Computed values

Formula	System	Theory	Remark	e²qQ/h for ⁶⁹Ga [MHz]	Spin density integrated over the atom's Voronoi cell [electrons]
beta-gallium(III) oxide	tantalum replacing gallium, charge +1, spin 1/2, on the Ga site with 6 O at a mean 2.00 Å, about Cs symmetry, nucleus: Ga with 6 O at 1.91 to 2.08 Å, 3.14 Å from the atom with the most spin, mean of 2 alike	DD-PBE0 on HSE06 geometries	sensitive to the k-mesh	7.61	0.017